First-principles data

Within ωB97X-D3(BJ), the transition state of the gas-phase protolysis Ti(N(CH3)2)3Cp + HI → Ti(N(CH3)2)3I + CpH (singlet path) is found to have a bond-forming H···C distance of 1.15 Å and a Mayer bond order of the forming H-C bond of 0.74.
Within r2SCAN+rVV10, W_Hf near the a-HfO2/monolayer WSe2 interface (1.8 Å into the amorphous HfO2 from interface 1, at a site bonded to 5 O, Fermi level at the VBM of monolayer WSe2, against bcc W and hcp Hf) (remark: one site in one model; includes a wider rearrangement of the stack; not checked against measurements) is found to have an E^f (q = +2) of 4.23 eV and an E^f (q = +1) of 4.61 eV.
Within optB88-vdW//rev-vdW-DF2, the reaction Ru(EtCp)(dmpd)* → Ru(dmpd)* + (EtCp)* on Ru(10-15) precovered with 1.2 dmpd per nm² (1.69 nm² cell, dmpd: 2,4-dimethylpentadienyl) (remark: the same calculation in rev-vdW-DF2 missed its lab check on clean surfaces' barriers; the barrier may be far too high, as the path may not begin at the reactant's lowest pose) is found to have an energy barrier for the surface reaction from the adsorbed initial state of 0.53 eV and an apparent activation barrier, referenced to the gas-phase reactant of -1.60 eV.
The etch step (*Ge)(*Si)(*SiH)GeF + HF(g) + H2O(g) → (*Ge)(*Si)GeF2 + *SiH2 + H2O(g) (HF breaking the Ge-Si dimer bond, with H2O as the proton's relay) on Si0.5Ge0.5(100)(2×1) with two H per dimer (one on each atom) (Ge centre, starting bond lengths Ge–F 1.77 Å, Ge–Si 2.40 Å, Ge–Si 2.46 Å, Ge–Ge 2.44 Å, 2.46 Å bond cleaved, surface area per cell 1.22 nm²) was studied in HSE06-D3(BJ)//r2SCAN+rVV10 (remark: r2SCAN+rVV10 missed its lab check on barriers; one random arrangement of the alloy), where its activation barrier relative to the adsorbed reactants equals 1.54 eV, its TS energy relative to isolated reactants equals 0.65 eV and its reverse activation energy relative to the adsorbed products equals 1.52 eV.
An O atom (bonded to 2 In and 2 Zn; 3.76 Å from the defect) at interstitial H (charge +1; as a hydroxyl; nearest metals Zn at 2.4 Å, Zn at 2.5 Å, In at 2.6 Å, In at 2.7 Å and In at 2.7 Å) in amorphous InZnO_x (In/Zn = 1/3) was studied in r²SCAN (remark: such values missed their lab check; a learned potential made the glass), where its ¹⁷O QCC (C_Q) equals 2.50 MHz and its asymmetry ηQ of the quadrupole coupling tensor equals 0.83.
An O atom (neighbours In at 2.03 Å (which has 5 O), In at 2.08 Å (4 O), In at 2.16 Å (6 O); 3.38 Å from the defect) at an O vacancy holding one H (charge 0; as H on metal; the missing O was bonded to 3 In; nearest metals In at 2.1 Å, In at 2.1 Å, In at 2.2 Å, In at 3.1 Å and Zn at 3.5 Å) in amorphous InZnO_x (In/Zn = 5/1) was studied in HSE06 on r2SCAN geometries (remark: a learned potential made the glass; the structure isn't a minimum in HSE06; it may ionize in a larger cell; this form is never the stable one in HSE06), where its integrated s spin density within the atom's PAW sphere equals 0.007 electrons and its atomic p spin population (PAW sphere) equals 0.104 electrons.
layered hexagonal (held flat) AlN with Mg on 16.7% of the cation sites and Zr on 16.7% of the cation sites (clamped to the wurtzite phase's (0001) plane at +3% biaxial strain, one quasi-random Al32Mg8Zr8N48 cell) was studied in r2SCAN+rVV10, where its ECN of Al equals 4.1, its average bond length of Al equals 1.922 Å, its ECN of Mg equals 4.5, its average bond length of Mg equals 2.067 Å, its ECN of Zr equals 4.6 and its average bond length of Zr equals 2.080 Å.
Within PBEsol ΔSCF on HSE06 geometries, an O atom (bonded to 1 Ga at 1.81 Å, 1 In at 2.06 Å and 1 Zn at 2.08 Å; 4.4 Å from the defect's centre; 4.9 Å into the amorphous InGaZnO4 from the interface) at a Ga vacancy with added 2 H (charge +1; 2.0 Å into the amorphous InGaZnO4 from the interface) in a stack of amorphous Al2O3/amorphous InGaZnO4 heterostructure (remark: atoms' shifts narrowly missed their lab check; one small model of the interface; includes a wider rearrangement of the stack) is found to have an O 1s BE shift vs. the same atom without the defect of 0.18 eV, an O 1s core-level shift in the initial-state approximation, with respect to the same atom in the absence of the defect of 0.08 eV and a final-state contribution to the O 1s core-level shift relative to the same atom without the defect of 0.10 eV.
an antiparallel bilayer of H-WTe2 on HfS2 sliding from AbC AcA to AbC BaB stacking (stacking listed bottom to top, anions in uppercase, layers strained to a common in-plane lattice constant) was studied in HSE06-D3(BJ) on r2SCAN+rVV10 geometries (remark: not checked against measurements; rough, as the gap is nearly or fully closed), where its change in the potential step ΔV = V(vacuum above) − V(vacuum below) equals -50.0 mV and its reversible 2D polarisation P⊥ (half the absolute change in perpendicular dipole moment per unit area) equals 0.221 pC/m.
An ordered monolayer of the phosphonic acid C4H11O3P (R-PO(OH)2 → RPO3H* + H*, R = butyl, H* on a surface anion) on clean RuO2(110) surface (2-molecule cell, 3.4 molecules/nm²) was studied in optB88-vdW on rev-vdW-DF2 geometries (remark: not checked against measurements; r2SCAN+rVV10's magnetism here may be an artefact; noisy by about 0.05 eV), where its φ (uncoated substrate) equals 5.76 eV.
Within PBEsol on HSE06 geometries, an O vacancy (charge +2; 3.9 Å into the amorphous SiO2 from the interface at the Si face (0001) of 4H-SiC; nearest its centre are O at 2.3 Å, Si at 2.3 Å and Si at 2.5 Å) in a stack of nitrided SiO2 on the polar faces of 4H-SiC (remark: atoms' shifts narrowly missed their lab check; one small model of the interface) is found to have a defect-induced initial-state O 1s core-level shift for one atom 3.0 Å from the defect center of 2.13 eV, a defect-induced initial-state O 1s core-level shift for one atom 3.1 Å from the defect center of 1.19 eV, a defect-induced initial-state N 1s core-level shift for one atom 3.2 Å from the defect center of 1.19 eV, a defect-induced initial-state O 1s core-level shift for one atom 3.3 Å from the defect center of 0.72 eV, a defect-induced initial-state Si 2p core-level shift for one atom 3.5 Å from the defect center of 1.39 eV and a defect-induced initial-state Si 2p core-level shift for one atom 3.7 Å from the defect center of 1.12 eV.
Tb-doped m-Hf0.5Zr0.5O2 (P21/c), 6.25 cat% Tb, with 1.56% compensating O vacancies (zero external stress, random alloy modelled by one Hf15Zr15Tb2O63 SQS) was studied in r2SCAN+rVV10 (remark: not checked against measurements), where its energy relative to the polar o-phase (Pca2_1) equals -26.4 meV per formula unit.
An ordered monolayer of the phosphonic acid C11H25O4P (R-PO(OH)2 → RPO3H* + ½ H2, R = 11-hydroxyundecyl) on unmodified tantalum (110) (1-molecule cell, 4.35 molecules/nm²) was studied in BEEF-vdW on rev-vdW-DF2 geometries (remark: this kind of calculation missed its lab check; such changes were mostly too negative), where its work function change upon coating equals -2.41 eV.
Within rev-vdW-DF2, the reaction SiHCl3* → SiHCl2* + Cl* on Si-terminated tetragonal MoSi2(112) precovered with 3.6 (Cp) per nm² (1.65 nm² cell) (remark: this method missed its lab check on clean surfaces' barriers; the layer rearranges into a higher form than its reference, and a lower one may exist; the barrier may be too high, as the path starts above the reactants' lowest state; the search may have missed a lower arrangement of the layer; DFT didn't follow the whole path) is found to have a reverse activation barrier from the separately adsorbed products of 1.74 eV.
Within HSE06//r2SCAN+rVV10, bare hexagonal La2O3(0001) after exchange of 1.7 O/nm², each for 2 Cl (surface unit cell of 1.20 nm²) is found to have a shift of the vacuum level from the unmodified surface, relative to the potential deep in the slab of 1.25 eV.
Se_N-doped cubic BN (F-43m) at 6.25% N-site occupancy (5.3×10^21 cm^-3) (periodically repeated neutral dopants, lattice constants fixed at the undoped r2SCAN values, no SOC) was studied in HSE06 on r2SCAN geometries (remark: not checked against measurements), where its free electrons per dopant equals 1 and its calculated Eg (undoped host) equals 5.787 eV.